When (cyclopentadienyl)tris(dimethylamido)hafnium adsorbed on a full inhibitor layer of bis(dimethylamino)dimethylsilane (bound by SiMe2(NMe2)2 + H* → SiC4H12N* + C2H7N; 2.1 per nm²) on amorphous SiO2 with 4.1×10¹⁴ OH/cm² (1.45 nm² surface unit cell) is calculated with rev-vdW-DF2//r²SCAN+rVV10 (remark: not checked against measurements; one patch of a glass that a learned potential made; the slab has a lower form), the E_ads of the molecule (negative = bound) is -0.73 eV.

We ran r²SCAN+rVV10 on CF3COOH adsorbed on bare (0001) face of ruthenium (1.01 nm² surface unit cell) and found that its E_ads of the molecule (negative = bound) is -1.41 eV.

When tricarbonyl(trimethylenemethane)ruthenium adsorbed on a full inhibitor layer of pyridine (bound by pyridine → C5H4N* + ½ H2; 4.7 per nm²) on bare (110) face of tungsten (1.48 nm² surface unit cell) is calculated with r²SCAN+rVV10 (remark: not checked against measurements), the E_ads of the molecule (negative = bound) is -0.49 eV.

When tricarbonyl(trimethylenemethane)ruthenium adsorbed on a full inhibitor layer of bis(dimethylamino)dimethylsilane (bound by SiMe2(NMe2)2 + H* → SiC4H12N* + C2H7N; 2.0 per nm²) on β-Si3N4(0001) surface terminated with 6.0 OH nm⁻² and 6.0 NH nm⁻² (1.50 nm² surface unit cell) is calculated with ωB97M-V//r²SCAN+rVV10 (remark: not checked against measurements; the slab has a lower form), the E_ads of the molecule (negative = bound) is -0.42 eV.